DFT results

When a Zn atom (neighbours O at 1.93, 1.95 and 1.96 Å; nearest metal Ga at 2.67 Å; 4.94 Å from the defect) at an O vacancy holding one H (charge 0; as H on metal; the missing O was bonded to 1 Ga and 2 Zn; nearest metals Zn at 1.8 Å, Zn at 2.1 Å, Zn at 2.7 Å, Zn at 2.8 Å and Ga at 2.8 Å) in amorphous Ga-Zn oxide (Ga:Zn = 1:5) is calculated with HSE06 on r2SCAN geometries (remark: not checked against measurements; a learned potential made the glass; the structure isn't a minimum in HSE06; the isotropic part lacks core polarization; this form is never the stable one in HSE06), the contact hyperfine coupling to the Zn-67 nucleus is 225 MHz, the ⁶⁷Zn hyperfine coupling A_xx (smallest-magnitude principal value) is 214 MHz, the zinc-67 principal hyperfine parameter A of intermediate magnitude is 215 MHz and the ⁶⁷Zn hyperfine coupling A_zz (largest-magnitude principal value) is 246 MHz.
When a Zn atom (neighbours O at 1.95, 2.00, 2.01 and 2.03 Å; nearest metal Zn at 2.71 Å; 4.12 Å from the defect) at an O vacancy (charge +1; the missing O was bonded to 1 In and 2 Ga; nearest metals Ga at 1.8 Å, In at 2.1 Å, Ga at 2.6 Å, Ga at 3.4 Å and Ga at 3.7 Å) in amorphous In-Ga-Zn oxide (In:Ga:Zn = 2:3:1) is calculated with HSE06 on r2SCAN geometries (remark: not checked against measurements; a learned potential made the glass; the isotropic part lacks core polarization; this form is never the stable one in HSE06), the contact hyperfine coupling to the Zn-67 nucleus is 10.9 MHz, the ⁶⁷Zn hyperfine coupling A_xx (smallest-magnitude principal value) is 10.6 MHz, the zinc-67 principal hyperfine parameter A of intermediate magnitude is 10.7 MHz and the ⁶⁷Zn hyperfine coupling A_zz (largest-magnitude principal value) is 11.5 MHz.
When a Zn atom (neighbours O at 1.94, 2.04, 2.06 and 2.16 Å; nearest metal Ga at 3.02 Å; 4.23 Å from the defect) at an O vacancy (charge +1; the missing O was bonded to 1 Ga and 2 Zn; nearest metals Ga at 1.6 Å, Zn at 1.7 Å, Zn at 2.6 Å, Ga at 3.0 Å and Zn at 3.7 Å) in amorphous In-Ga-Zn oxide (In:Ga:Zn = 1:3:6) is calculated with HSE06 on r2SCAN geometries (remark: not checked against measurements; a learned potential made the glass; the isotropic part lacks core polarization; this form is never the stable one in HSE06), the contact hyperfine coupling to the Zn-67 nucleus is 3.2 MHz, the ⁶⁷Zn hyperfine coupling A_xx (smallest-magnitude principal value) is 2.8 MHz, the zinc-67 principal hyperfine parameter A of intermediate magnitude is 3.1 MHz and the ⁶⁷Zn hyperfine coupling A_zz (largest-magnitude principal value) is 3.6 MHz.
When a Zn atom (neighbours O at 1.92, 1.94 and 2.03 Å; nearest metal Zn at 2.84 Å; 1.9 Å from the defect) at an O vacancy (charge +1; the missing O was bonded to 4 Zn; nearest metals Zn at 1.9 Å, Zn at 2.1 Å, Zn at 2.3 Å, Zn at 3.1 Å and In at 3.5 Å) in amorphous phase of In-Ga-Zn-O with 1:1:4 cation stoichiometry is calculated with DFT-r2SCAN (remark: not checked against measurements; a learned potential made the glass; the isotropic part lacks core polarization; this form is never the stable one in HSE06), the contact hyperfine coupling to the Zn-67 nucleus is 166 MHz, the ⁶⁷Zn hyperfine coupling A_xx (smallest-magnitude principal value) is 156 MHz, the zinc-67 principal hyperfine parameter A of intermediate magnitude is 161 MHz and the ⁶⁷Zn hyperfine coupling A_zz (largest-magnitude principal value) is 180 MHz.
When a Zn atom (neighbours O at 1.88, 1.98, 1.99 and 2.05 Å; nearest metal Zn at 2.83 Å; 4.65 Å from the defect) at an O vacancy (charge +1; the missing O was bonded to 1 Ga and 3 Zn; nearest metals Zn at 1.6 Å, Zn at 1.7 Å, Zn at 2.4 Å, Ga at 3.1 Å and Ga at 3.3 Å) in amorphous GaZnO_x (Ga/Zn = 1/1) is calculated with DFT-r2SCAN (remark: not checked against measurements; a learned potential made the glass; the isotropic part lacks core polarization; this form is never the stable one in HSE06), the contact hyperfine coupling to the Zn-67 nucleus is 11.0 MHz, the ⁶⁷Zn hyperfine coupling A_xx (smallest-magnitude principal value) is 10.4 MHz, the zinc-67 principal hyperfine parameter A of intermediate magnitude is 10.7 MHz and the ⁶⁷Zn hyperfine coupling A_zz (largest-magnitude principal value) is 11.9 MHz.
We ran DFT-r2SCAN on a Zn atom (neighbours O at 1.89, 1.90 and 1.92 Å; H at 1.64 and 1.96 Å; nearest metal Zn at 2.90 Å; 1.64 Å from the defect) at an O vacancy holding two H (charge +1; as two H on metals; the missing O was bonded to 2 Ga and 2 Zn; nearest metals Ga at 2.0 Å, Zn at 2.0 Å, Zn at 2.3 Å, Ga at 2.4 Å and Ga at 3.3 Å) in amorphous GaZnO_x (Ga/Zn = 5/1) (remark: a learned potential made the glass; the isotropic part lacks core polarization; this form is never the stable one in HSE06) and found that its contact hyperfine coupling to the Zn-67 nucleus is -79.0 MHz, its ⁶⁷Zn hyperfine coupling A_xx (smallest-magnitude principal value) is -57.0 MHz, its zinc-67 principal hyperfine parameter A of intermediate magnitude is -76.0 MHz and its ⁶⁷Zn hyperfine coupling A_zz (largest-magnitude principal value) is -104 MHz.
We ran DFT-r2SCAN on the metal with the most spin at interstitial H (charge 0; with a neutral H atom or a hole on O) in amorphous InZnO_x (In/Zn = 1/3) (remark: a learned potential made the glass; the isotropic part lacks core polarization; such forms are almost never the stable ones; some sites aren't minima in HSE06; most sites ionize in HSE06) and found that its isotropic ⁶⁷Zn hyperfine coupling (mean over 11 sites where that is Zn) is -33.0 MHz, its isotropic ⁶⁷Zn hyperfine coupling (lowest of 11 sites where that is Zn) is -64.0 MHz, its isotropic ⁶⁷Zn hyperfine coupling (highest of 11 sites where that is Zn) is 33.0 MHz and its scatter (1σ) of the isotropic ⁶⁷Zn hyperfine coupling (over 11 sites where that is Zn) is 27 MHz.
We ran LAK on r2SCAN geometries on a Zn atom (neighbours O at 1.92, 1.98 and 1.99 Å; H at 1.71 Å; nearest metal Zn at 3.01 Å; 1.71 Å from the defect) at an O vacancy holding two H (charge +1; as two H on metals; the missing O was bonded to 4 Zn; nearest metals Zn at 1.8 Å, Zn at 1.9 Å, Zn at 1.9 Å, Zn at 2.1 Å and Ga at 3.5 Å) in amorphous phase of In-Ga-Zn-O with 5:1:6 cation stoichiometry (remark: a learned potential made the glass; the structure isn't a minimum in HSE06; the isotropic part lacks core polarization; this form is never the stable one in HSE06) and found that its contact hyperfine coupling to the Zn-67 nucleus is 16.3 MHz, its ⁶⁷Zn hyperfine coupling A_xx (smallest-magnitude principal value) is 10.9 MHz, its zinc-67 principal hyperfine parameter A of intermediate magnitude is 12.1 MHz and its ⁶⁷Zn hyperfine coupling A_zz (largest-magnitude principal value) is 26.1 MHz.
We ran LAK on r2SCAN geometries on a Zn atom (neighbours O at 1.92, 1.96, 1.99 and 2.20 Å; H at 1.68 Å; nearest metal Ga at 2.99 Å; 1.68 Å from the defect) at interstitial H (charge 0; as H on metal; nearest metals Zn at 1.7 Å, Ga at 2.1 Å, Ga at 2.6 Å, In at 2.9 Å and In at 3.3 Å) in amorphous InGaZnO₄ generated with a cooling rate of 3 K/ps (remark: a learned potential made the glass; the structure isn't a minimum in HSE06; the isotropic part lacks core polarization; this form is never the stable one in HSE06) and found that its contact hyperfine coupling to the Zn-67 nucleus is -65.0 MHz, its ⁶⁷Zn hyperfine coupling A_xx (smallest-magnitude principal value) is -45.4 MHz, its zinc-67 principal hyperfine parameter A of intermediate magnitude is -59.8 MHz and its ⁶⁷Zn hyperfine coupling A_zz (largest-magnitude principal value) is -89.8 MHz.
When a Zn atom (neighbours O at 1.95, 1.95 and 1.98 Å; H at 1.68 Å; nearest metal Ga at 3.15 Å; 1.68 Å from the defect) at interstitial H (charge 0; as H on metal; nearest metals Zn at 1.7 Å, Zn at 1.8 Å, Zn at 3.0 Å, In at 3.6 Å and In at 3.7 Å) in amorphous phase of In-Ga-Zn-O with 3:1:2 cation stoichiometry is calculated with LAK on r2SCAN geometries (remark: a learned potential made the glass; the structure isn't a minimum in HSE06; the isotropic part lacks core polarization; this form is never the stable one in HSE06), the contact hyperfine coupling to the Zn-67 nucleus is 15.6 MHz, the ⁶⁷Zn hyperfine coupling A_xx (smallest-magnitude principal value) is 3.9 MHz, the zinc-67 principal hyperfine parameter A of intermediate magnitude is 16.0 MHz and the ⁶⁷Zn hyperfine coupling A_zz (largest-magnitude principal value) is 26.8 MHz.
When a Zn atom (neighbours O at 1.96, 1.99, 2.03, 2.11 and 2.20 Å; H at 2.16 Å; nearest metal In at 2.94 Å; 2.16 Å from the defect) at interstitial H (charge 0; as H on metal; nearest metals Zn at 2.2 Å, In at 2.5 Å, In at 2.6 Å, In at 2.9 Å and Zn at 3.0 Å) in amorphous InZnO_x (In/Zn = 1/2) is calculated with LAK on r2SCAN geometries (remark: a learned potential made the glass; the structure isn't a minimum in HSE06; the isotropic part lacks core polarization; this form is never the stable one in HSE06), the contact hyperfine coupling to the Zn-67 nucleus is -23.9 MHz, the ⁶⁷Zn hyperfine coupling A_xx (smallest-magnitude principal value) is -19.4 MHz, the zinc-67 principal hyperfine parameter A of intermediate magnitude is -24.8 MHz and the ⁶⁷Zn hyperfine coupling A_zz (largest-magnitude principal value) is -27.6 MHz.
When a Zn atom (neighbours O at 1.85, 1.95 and 2.01 Å; nearest metal Zn at 3.03 Å; 3.72 Å from the defect) at an O vacancy holding one H (charge 0; as H on metal; the missing O was bonded to 3 In and 1 Zn; nearest metals In at 2.0 Å, In at 2.1 Å, Zn at 2.4 Å, Zn at 3.2 Å and Zn at 3.2 Å) in amorphous In-Ga-Zn oxide (In:Ga:Zn = 2:1:3) is calculated with LAK on r2SCAN geometries (remark: not checked against measurements; a learned potential made the glass; it may ionize in a larger cell; the isotropic part lacks core polarization; this form is never the stable one in HSE06), the contact hyperfine coupling to the Zn-67 nucleus is 133 MHz, the ⁶⁷Zn hyperfine coupling A_xx (smallest-magnitude principal value) is 123 MHz, the zinc-67 principal hyperfine parameter A of intermediate magnitude is 127 MHz and the ⁶⁷Zn hyperfine coupling A_zz (largest-magnitude principal value) is 148 MHz.
When a Zn atom (neighbours O at 1.93, 1.96 and 2.05 Å; nearest metal Ga at 2.48 Å; 2.25 Å from the defect) at an O vacancy (charge +1; the missing O was bonded to 1 In, 1 Ga and 2 Zn; nearest metals Ga at 1.9 Å, Zn at 2.2 Å, Zn at 2.2 Å, In at 2.4 Å and In at 3.5 Å) in amorphous In-Ga-Zn oxide (In:Ga:Zn = 3:2:1) is calculated with DFT-r2SCAN (remark: not checked against measurements; a learned potential made the glass; it may ionize in a larger cell; the isotropic part lacks core polarization; this form is never the stable one in HSE06), the contact hyperfine coupling to the Zn-67 nucleus is 313 MHz, the ⁶⁷Zn hyperfine coupling A_xx (smallest-magnitude principal value) is 298 MHz, the zinc-67 principal hyperfine parameter A of intermediate magnitude is 302 MHz and the ⁶⁷Zn hyperfine coupling A_zz (largest-magnitude principal value) is 338 MHz.
We ran DFT-r2SCAN on a Zn atom (neighbours O at 1.94, 1.97, 1.98 and 2.00 Å; nearest metal Zn at 2.94 Å; 2.9 Å from the defect) at interstitial H (charge 0; as H on metal; nearest metals Zn at 2.0 Å, Zn at 2.1 Å, Ga at 2.8 Å, Zn at 2.9 Å and Ga at 3.0 Å) in amorphous phase of In-Ga-Zn-O with 2:2:1 cation stoichiometry (remark: a learned potential made the glass; the isotropic part lacks core polarization; this form is never the stable one in HSE06) and found that its contact hyperfine coupling to the Zn-67 nucleus is -4.4 MHz, its ⁶⁷Zn hyperfine coupling A_xx (smallest-magnitude principal value) is -4.2 MHz, its zinc-67 principal hyperfine parameter A of intermediate magnitude is -4.4 MHz and its ⁶⁷Zn hyperfine coupling A_zz (largest-magnitude principal value) is -4.5 MHz.
When a Zn atom (neighbours O at 1.90, 1.92 and 1.93 Å; nearest metal Zn at 2.94 Å; 2.36 Å from the defect) at an O vacancy (charge +1; the missing O was bonded to 4 Zn; nearest metals Zn at 1.8 Å, Zn at 2.4 Å, Zn at 2.5 Å, Zn at 2.5 Å and Ga at 3.2 Å) in amorphous Ga-Zn oxide (Ga:Zn = 1:2) is calculated with HSE06 on r2SCAN geometries (remark: not checked against measurements; a learned potential made the glass; the isotropic part lacks core polarization; this form is never the stable one in HSE06), the contact hyperfine coupling to the Zn-67 nucleus is 34.5 MHz, the ⁶⁷Zn hyperfine coupling A_xx (smallest-magnitude principal value) is 28.4 MHz, the zinc-67 principal hyperfine parameter A of intermediate magnitude is 30.9 MHz and the ⁶⁷Zn hyperfine coupling A_zz (largest-magnitude principal value) is 44.2 MHz.
When a Zn atom (neighbours O at 1.99, 2.02 and 2.04 Å; H at 1.71 Å; nearest metal Zn at 2.90 Å; 1.71 Å from the defect) at an O vacancy holding one H (charge 0; as H on metal; the missing O was bonded to 2 Ga and 2 Zn; nearest metals Ga at 1.9 Å, Zn at 2.1 Å, Ga at 2.1 Å, Zn at 3.2 Å and Ga at 3.2 Å) in amorphous Ga-Zn oxide (Ga:Zn = 2:1) is calculated with LAK on r2SCAN geometries (remark: not checked against measurements; a learned potential made the glass; the isotropic part lacks core polarization; this form is never the stable one in HSE06), the contact hyperfine coupling to the Zn-67 nucleus is 44.1 MHz, the ⁶⁷Zn hyperfine coupling A_xx (smallest-magnitude principal value) is 41.2 MHz, the zinc-67 principal hyperfine parameter A of intermediate magnitude is 42.2 MHz and the ⁶⁷Zn hyperfine coupling A_zz (largest-magnitude principal value) is 49.1 MHz.